| formula | space group | case | method | surface energy [J/m2] |
|---|---|---|---|---|
| KBiO2 | C2/c | (11-1) surface | r2SCAN | 0.3 |
| TaNb12In3 | Pmmm | (101) surface | r2SCAN | 2.1 |
| GeI2 | R-3m | (10-17) surface | r2SCAN+rVV10 | 0.2 |
| Ca3HgO4(001) | Pmmn | - | r2SCAN | 0.6 |
| CuZn2InS4(100) | Pmn2_1 | - | r2SCAN | 0.5 |
| MgCrB4(111) | Pbam | - | PBEsol | 2.8 |
| L10 FePd(101) | P4/mmm | - | r2SCAN | 1.8 |
| Ba6Bi6O17(011) | Immm | - | r2SCAN | 0.2 |